Compound; Space group; Functional; Pd–Bi nearest-neighbor distance [Å]; Pd–Pd nearest-neighbor distance [Å]; Pd–Te nearest-neighbor distance [Å]
Pd9Bi2Te; P4/mmm, #123; r²SCAN; 2.87; 2.88; 2.88